Calculated properties

compound; symmetry; theory; volume [Å³/atom]
Hg3BeS2Se2; Cmm2; PBEsol; 23.8
Ru8Co; I4/mmm; GAM; 14.1